First-principles data

In vacancy–H complex near the amorphous Al2O3/bixbyite In2O3(001) interface, in bixbyite In2O3, 3.7 Å from interface 1; DFT-HSE06 (remark: one site in one model; not checked against measurements); binding energy Eb referenced to an isolated H atom, positive for a bound state, with the defect charge unchanged at +1: 5.40 eV; binding energy Eb referenced to an isolated H atom, positive for a bound state, with the defect charge unchanged at 0: 4.45 eV; binding energy Eb referenced to an isolated H atom, positive for a bound state, with the defect charge unchanged at -1: 5.40 eV; binding energy Eb referenced to an isolated H atom, positive for a bound state, with the defect charge unchanged at -2: 5.66 eV; energy released on capturing an isolated hydrogen atom from vacuum (EF − EV = 0 in bixbyite In2O3): 6.02 eV; binding energy with respect to free atomic hydrogen for a mid-gap Fermi level in bixbyite-type In2O3 (positive means favourable): 4.95 eV
a-SiO2 (4.1 Si-CH3/nm²), surface Si atom (bonded to 2 O and C, and to C of the adsorbate; 1.8 Å below the adsorbate-free surface's top heavy atom) beside reacted GaMe3 (split into C2H6Ga (on O) and CH3 (on Si)), θ = 0.69 nm⁻²; PBEsol ΔSCF on r²SCAN+rVV10 geometries (remark: its lab check passed, but had no case like this; one small patch, and a learned potential made the glass; other products may be lower); Si 2p3/2 BE (vs. E_vac of the adsorbate-free surface, one-point calibration to experiment): 106.67 eV; ΔEB(Si 2p3/2) relative to the substrate line: -1.17 eV
Si(110)/SiO2/HfO2 system, Si dangling bond (backed by three Si, a centre of the Pb family) near the interface, 0.8 Å into the Si from interface 1, the upper (110) face of Si against SiO2, Fermi level at the VBM of Si, against H2 molecules; DFT-HSE06 (remark: one site in one model; not checked against measurements); formation energy relative to the H-passivated site (q = +1): 0.97 eV; formation energy relative to the H-passivated site (q = 0): 1.14 eV; formation energy relative to the H-passivated site (q = -1): 2.04 eV
a free-standing (110) film of 4 cation layers cut from rutile (P42/mnm) TiO2, 2×1 cell, with 5 H2O taken up on each face per 38 Å² cell; r²SCAN+rVV10 (remark: this method missed its lab check); surface energy (mean of both faces, relative to the crystal and free H2O at 0 K): -1.0 J/m²; adsorption energy per H2O relative to the bare film (negative if favorable): -0.857 eV
short-circuited thin-film capacitor of (001)-oriented P4mm PbTiO3 contacted by the SrO planes of two SrRuO3(001) electrodes, 17 cation planes thick, ending in TiO2, cubic perovskite SrRuO3 strained to fit the film, abrupt single-domain model, with Al in place of all the outermost cations at its top interface, polarized toward the top interface; spin-polarized r²SCAN+rVV10 on geometries relaxed without spin (remark: the same calculation in HSE06 missed its lab check; carriers spilled into the film in r2SCAN+rVV10, so barriers and fields reflect a pinned band edge, not the interface); electron barrier height for polarization directed away from the interface: 2.01 eV; n-type SBH (polarization into the interface): 1.02 eV; EF − EV at the interface that the polarisation points away from: 0.00 eV; hole Schottky barrier height with polarization pointing toward the interface: 0.99 eV
the gas-phase dissociation RhF(NH2) → Rh(NH2) + F; B2GP-PLYP-D3(BJ)//ωB97X-D3(BJ) (remark: not checked against measurements; a ground state's spin is unsure); BDE at 0 K: 4.18 eV
the gas-phase dissociative electron attachment e⁻ + NiCl2(PH3) → NiCl(PH3)⁻ + Cl; ωB97M-V//ωB97X-D3(BJ) (remark: not checked against measurements; unsure, as CCSD(T) disagrees; the double hybrid and the other functionals disagree); thermochemical threshold Eth(0 K): 1.94 eV
P substituting for Ni at the coincidence interface of NiAl(110) with O-terminated α-quartz SiO2(0001), substituting on the most compressed Ni site, one solute atom per 1.74 nm², matched at 15:8 surface cells, rotated by 30°, SiO2 strained by 2.9% and 0.8%; DFT-r2SCAN (remark: not checked against measurements; an idealized interface, with no sites tried inside the SiO2; the partner has distorted; the solute relaxes over 1 Å off that site); solute binding energy relative to a substitutional site in bulk NiAl, negative if bound: -1.72 eV
wurtzite GaN with Li on 8.33% of the cation sites and Ta on 8.33% of the cation sites, stress-free, one quasi-random Ga40Li4Ta4N48 cell; DFT (LDA) (remark: not checked against measurements); c-axis longitudinal acoustic velocity with piezoelectric stiffening: 6.78 km/s
the reaction cyclo[CH(O)CHCHCHCHCH]* + O* → cyclo[CCH(O)CHCHCHCH]* + OH* on Ru(10-11); rev-vdW-DF2; breaking C-H bond distance at the TS: 1.54 Å; transition-state H–O distance for the bond being formed: 1.14 Å; rigid-slab imaginary frequency at the first-order saddle point, given as a positive number: 991 cm-1; transition-state net Bader charge of the adsorbate: -1.60 e; ZPE difference between transition state and initial state: -0.17 eV
gas-phase reaction Al(N(CH3)2)2Cl → AlH(N(CH3)2)Cl + CH3NCH2; r²SCAN+rVV10//PBE0-D3(BJ) (remark: not checked against measurements); molar reaction enthalpy at 298 K: 172.1 kJ/mol
second intermediate in the aqueous cleavage of the Si-F bond of Si(OSiH3)3-F (a cluster model of fluorinated SiO2) by water, 3 further explicit waters, in pure water, associative path; at this point: adduct; ωB97M-V/SMD//B3LYP-D4; Wiberg index of the scissile Si–F bond to the leaving group: 0.53; q_IAO(central Si): 1.93 e; leaving F atom charge (IAO): -0.63 e